Crystal	Symmetry	Case	Functional	Remark	Result
cubic GaAs	-	niobium replacing gallium, net spin 1 μB at charge +1 and 2 μB at charge 0	HISS	such values missed their lab check	Franck–Condon relaxation energy in charge state +1 after a vertical transition from charge state 0 0.12 eV; electron–phonon coupling strength (Huang–Rhys factor) in charge state +1, from the geometry of charge state 0 5.5; effective phonon frequency ħΩ for charge state +1 in the +1/0 configuration coordinate diagram 21 meV; Franck–Condon relaxation energy in charge state 0 after a vertical transition from charge state +1 0.12 eV; electron–phonon coupling strength (Huang–Rhys factor) in charge state 0, from the geometry of charge state +1 5.4; effective phonon frequency ħΩ for charge state 0 in the +1/0 configuration coordinate diagram 22 meV
α-Al2O3	R-3c	Hf on Al's site next to interstitial H, net spin 1 μB at charge +1 and 0 μB at charge 0	DD-r2SCAN	one charge is never the lowest (negative U)	ΔQ (+1/0) 2.31 amu^½ Å; max. atomic displacement, +1/0 0.23 Å
interstitial O near the interface of Al2SiO5 on GaN(0001)	-	0.0 Å into the amorphous Al2SiO5 from interface 2, the N face, (000-1), of GaN against Al2SiO5, bonded to 1 Al + 3 Ga at charge +2, bonded to 1 Ga + 2 Si at charge -2	HISS	one site in one model; a metastable level in HSE06; includes a wider rearrangement of the stack; the defect moves or rebonds away from this site; its depth differs with its charge; the same calculation in HSE06 missed its lab check	thermodynamic charge transition level ε(+2/+1) referenced to the GaN valence band maximum 2.95 eV
MgO (magnesium oxide)	Fm-3m, cubic	boron–titanium complex (B_Mg–Ti_Mg), charge -1, spin 1, about Cs symmetry, nucleus: O with 5 Mg at 1.96 to 2.06 Å, 4.79 Å from the atom with the most spin	hybrid DFT (HSE06)	-	¹⁷O isotropic hyperfine coupling constant -24.9 MHz; anisotropic part b of the ¹⁷O hyperfine interaction (A∥ = a_iso + 2b) -3.44 MHz; ¹⁷O NQCC 1.41 MHz; nuclear quadrupole coupling asymmetry η 0.14; integrated spin magnetization in the atom's Voronoi volume 0.049 electrons; atomic s spin population ρ_s (PAW sphere) 0.006 electrons
solid Y(C13H28N3)(C5H5)2 (C13H28N3 has SMILES CC(C)N=C([N-]C(C)C)N(C(C)C)C(C)C)	-	molecular crystal, space group P21/c, 4 formula units per primitive cell	r2SCAN+rVV10//rev-vdW-DF2	the same calculation in rev-vdW-DF2 missed its lab check on differences between like compounds	electronic sublimation energy (no vibrational corrections) 147.2 kJ/mol; heat of sublimation at 298 K (approximated as static energy − 2RT) 142.2 kJ/mol
TiN(100) (clean surface)	-	surface Ti atom (bonded to 5 N and H, and to B of the adsorbate; 0.1 Å below the adsorbate-free surface's top heavy atom) beside the adsorbed product of the step BH3 → BH2* + H*, coverage 0.86 per nm²	PBEsol ΔSCF on r2SCAN+rVV10 geometries	its lab check passed, but had no case like this; the product may have lower forms	ΔBE(Ti 2p3/2) vs. the substrate peak 0.10 eV
GaN:Mg,Hf (8.33 and 8.33 cat%, respectively), layered hexagonal structure with the layers fixed flat	-	clamped to the wurtzite phase's (0001) plane at +2% biaxial strain, one quasi-random Ga40Mg4Hf4N48 cell	r2SCAN+rVV10	-	ECN(N) 3.4; average length of bonds to N 1.923 Å
scandium- and tungsten-codoped HfO2, space group Pbcn (No. 60), cation-site fractions 12.5% Sc and 6.25% W	-	stress-free, one quasi-random Hf26Sc4W2O64 cell	r2SCAN+rVV10	-	ECN(Sc) 5.7; average length of bonds to Sc 2.099 Å; ECN(Hf) 5.7; average length of bonds to Hf 2.075 Å; ECN(W) 5.3; average length of bonds to W 1.894 Å
RhAl intermetallic	Pm-3m, cubic	platinum diffusion by exchange with a vacancy, on Rh's site, paired with a vacancy of Rh	optB86b-vdW on r2SCAN geometries	the same calculation in r2SCAN missed its lab check; an upper bound	extrinsic diffusion activation energy (fixed vacancy concentration) 3.17 eV
clean (100) face of germanium with p(2×2)-ordered buckled dimers	-	band of the antisymmetric N-C stretch of CH3 bonded to N (mixed with the rock of CH3 bonded to N; the lower in wavenumber of 2 such; one mode per cell) at the reacting site after the step Hf(NMe2)4 → Hf(NMe2)3* + NMe2*, 1.3 nm² cell	rev-vdW-DF2	the product may have lower forms	average interatomic distance in the bonds that stretch 1.477 Å
gas-phase conversion of GeH(OCH3)3 to Ge(OCH3)4 via protonolysis by CH3OH with release of H2	-	-	transition-state theory with Eckart tunneling on ωB97M-V//ωB97X-D3(BJ)	this method missed its lab check on rates	log10 rate constant (cm3 molecule-1 s-1, 100 °C, high-P limit) -33.4; log10 rate constant (cm3 molecule-1 s-1, 200 °C, high-P limit) -29.6; log10 rate constant (cm3 molecule-1 s-1, 300 °C, high-P limit) -27.1; log10 rate constant (cm3 molecule-1 s-1, 400 °C, high-P limit) -25.2
hydroxylated α-cristobalite SiO2(101) (single silanols, 4.9 OH/nm²)	-	band of the antisymmetric C-H stretch of CH3 bonded to C (2 modes per cell) at the reacting site before the step O-Hf(NEtMe)(OH)2* + H2O → O-Hf(OH)3* + HNEtMe (earlier: Hf(NEtMe)4 binds at O-H and loses NEtMe as HNEtMe, then H2O replaces the grafted group's NEtMe with OH, releasing HNEtMe (twice)), 1.6 nm² cell	DFT (PBEsol)	not checked against measurements; rough, from few k-points	integrated IR absorption intensity per cell, summed over both in-plane polarisations 24 km/mol
indium gallium oxide (amorphous, 2 In per 1 Ga)	-	O atom (bonded to 2 In and 2 Ga; 3.29 Å from the defect) at an O vacancy (charge 0; the missing O was bonded to 3 In; nearest metals In at 1.7 Å, In at 2.0 Å, In at 2.2 Å, In at 3.2 Å and In at 3.3 Å)	DFT (r2SCAN)	not checked against measurements; a learned potential made the glass; with the core hole its sign may differ	initial-state oxygen 1s core-electron binding energy minus its mean value in the film without defects 0.34 eV; initial-state O 1s core-level binding energy shift relative to the same atom in the defect-free structure 0.07 eV
β-Ga2O3	-	aluminum–silicon complex (Al_Ga–Si_Ga), charge +1, at a 6-fold site of Ga and a 4-fold site of Ga, Cs symmetry, local vibrational mode: the 2nd highest of 4	PBEsol at r2SCAN's lattice	its lab check passed, but had no case like this	harmonic vibrational frequency 861 1/cm
the reaction HCOOH* → HCOO* + H* on Ru(10-15) precovered with 1.8 (EtCp) per nm²	-	1.69 nm² cell	optB88-vdW//rev-vdW-DF2	the same calculation in rev-vdW-DF2 missed its lab check on clean surfaces' barriers; the clean surface's cell may differ in width	coverage-induced shift of the transition-state energy from its clean-surface value, both relative to the gas phase -0.06 eV
Te-I	-	platinum at an interstitial site	r2SCAN+rVV10	-	net atomic charge of Pt from Bader analysis, defect charge state 0 -0.50 e